DFT results

When HfTaB<sub>4</sub> (hafnium tantalum boride) (Pmmm) is calculated with r²SCAN, the ρ is 11.78 g/cm3, the average nearest-neighbor distance is 2.013 Å, the unit-cell edge length a is 3.108 Å, the lattice constant b is 3.388 Å, the lattice constant c is 5.391 Å and the Ta-site bond length averaged over the 12 nearest neighbours is 2.463 Å.
We ran DFT-LDA on GaAl<sub>2</sub>BSb<sub>4</sub> (R3m) and found that its atomic volume is 25.5 Å³ per atom.
We ran GGA-PBEsol on La2RhSe (R-3m) and found that its θ<sub>D</sub>^el is 229.2 K.
When Na2BaSrSb2 (P-4m2) is calculated with r²SCAN, the atomic volume is 39.2 Å³ per atom.
We ran GFN1-xTB (tight binding) on beta-tungsten (uniaxially strained by +1% along [110], zero transverse strain) (remark: without LO-TO splitting) and found that its ω<sub>max</sub>(Γ) is 374 cm^-1.
When Al<sub>3</sub>P<sub>2</sub>As (P-4m2) (2 GPa) is calculated with HSE, the calculated lowest direct bandgap is 2.083 eV.
We ran r2SCAN+D4 on Ba<sub>4</sub>SrAu<sub>2</sub>O<sub>8</sub> (barium strontium gold oxide) (I4/mmm) and found that its ΔH<sub>f</sub> is -2.14 eV/atom.
When ordered Mg<sub>0.25</sub>Cd<sub>0.5</sub>Zn<sub>0.25</sub>S (P-42m) is calculated with PET-OMat-S+D3(BJ) (machine-learned potential), the isotropic shear modulus μ (Hill approximation) is 20.37 GPa, the E<sub>Hill</sub> is 55.12 GPa, the highest phonon frequency at q = 0 for the cell used in the calculation is 349.3 cm^-1, the alloy formation enthalpy from the P-43m parent compounds Mg<sub>3</sub>ZnS<sub>4</sub> and Cd<sub>3</sub>ZnS<sub>4</sub> is 1.017 meV atom⁻¹, the Poisson's ratio (Voigt–Reuss–Hill average) is 0.353 and the longitudinal acoustic velocity (polycrystalline average) is 4.726 km/s.
We ran r²SCAN on ordered SbIn<sub>0.5</sub>Ga<sub>0.5</sub>S<sub>3</sub> (R3) and found that its atomic volume is 23.9 Å³ per atom.
When intermetallic HfZr<sub>2</sub>Pt<sub>3</sub>Zn<sub>3</sub> (Amm2) is calculated with rSCAN, the average DOS within approximately ±0.4 eV of the Fermi level is 0.591 states/eV per atom.
We ran SCAN+rVV10 on zinc oxide (ZnO) (shear strain of +6.75% between the [0001] and [1-100] directions) and found that its E<sub>strain</sub> is 5.913 meV atom⁻¹ and its shear stress is 2.643 GPa.
We ran PET-OMat-S (machine-learned potential) on intermetallic HfIr<sub>2</sub>Ga (I4/mmm) ((001) in-plane biaxial strain of -2.4%) and found that its lowest ω<sub>opt</sub>(Γ) (< 0 if imaginary) is 115.6 cm^-1.
We ran MACE-MPA-0 (machine-learned potential) on KNaLiSb (R3m) and found that its isotropic shear modulus μ (Hill approximation) is 9.92 GPa, its E<sub>Hill</sub> is 24.46 GPa, its single-crystal elastic constant C11 is 36.41 GPa, its single-crystal elastic constant C12 is 9.74 GPa, its single-crystal elastic constant C13 is 7.07 GPa and its single-crystal elastic constant C33 is 21.64 GPa.
When Ti<sub>4</sub>MoV<sub>3</sub>C<sub>4</sub> (titanium molybdenum vanadium carbide) (R3m) is calculated with r²SCAN, the ρ is 5.558 g/cm3, the average nearest-neighbor distance is 2.046 Å, the unit-cell edge length a is 5.948 Å, the lattice constant c is 14.28 Å and the Mo-site bond length averaged over the 3 nearest neighbours is 2.154 Å.
We ran PET-OMAD-S+D3(BJ) (machine-learned potential) on Ba3CaS4 (P4/mmm) and found that its lowest ω<sub>opt</sub>(Γ) (< 0 if imaginary) is 43.14 cm^-1.
We ran PBEsol+DMFT on NbVO<sub>5</sub> (niobium vanadium oxide) (Ama2) and found that its largest local d moment surviving at long times in the paramagnet is 0.033 μ_B and its largest instantaneous d-electron local moment is 1.381 μ_B.